DFT results

* chalcopyrite CdSnP₂ (110) (I4̄2d, no. 122): DFT-r2SCAN ionization potential 5.48 eV
* monoclinic ordered SrSe₀.₂₅S₀.₇₅ (C2/m, no. 12): derived from AMSET without the carriers' screening of phonons (r²SCAN's bands fitted to HSE06's, with spin-orbit coupling), and from the phonons' Boltzmann equation (r²SCAN+rVV10) peak figure of merit with holes at 600 K for the lattice scaled from 300 K 0.051